Computed values

4H-CSi, sulfur dopant on a silicon site (S_Si), 4H polytype, charge -1, Cs symmetry, atom: the defect's S, with 3 C as neighbours by PBEsol at r2SCAN's lattice -> ωE (stiffest axis, all other atoms clamped, 96-site cell, 1 k-point) 377 cm-1
beta-Ga₂O₃ (C2/m), silicon dopant on a gallium site paired with an aluminum dopant on a gallium site (Si_Ga–Al_Ga), charge +1, at a 6-fold site of Ga and a 4-fold site of Ga, Cs symmetry, atom: the defect's Al, with 6 O as neighbours by DFT (r2SCAN) -> largest wavenumber from the one-atom partial Hessian (rest of the lattice frozen) 448 cm-1, ν̃_E (intermediate-stiffness axis, all other atoms fixed) 406 cm-1, lowest principal Einstein frequency of the atom with the rest of the lattice held fixed 392 cm-1
AsGa, magnesium dopant on a gallium site paired with a boron dopant on a gallium site (Mg_Ga–B_Ga), charge -1, Cs symmetry, atom: the defect's Mg, with 4 As as neighbours by DFT (r2SCAN) -> largest wavenumber from the one-atom partial Hessian (rest of the lattice frozen) 295 cm-1, ν̃_E (intermediate-stiffness axis, all other atoms fixed) 294 cm-1, lowest principal Einstein frequency of the atom with the rest of the lattice held fixed 283 cm-1
AlAs, arsenic vacancy defect paired with a beryllium dopant on an aluminum site (Vac_As–Be_Al), charge 0, C3v symmetry, atom: the defect's Be, with 3 As as neighbours by DFT (r2SCAN) -> largest wavenumber from the one-atom partial Hessian (rest of the lattice frozen) 531 cm-1, ν̃_E (intermediate-stiffness axis, all other atoms fixed) 531 cm-1, lowest principal Einstein frequency of the atom with the rest of the lattice held fixed 289 cm-1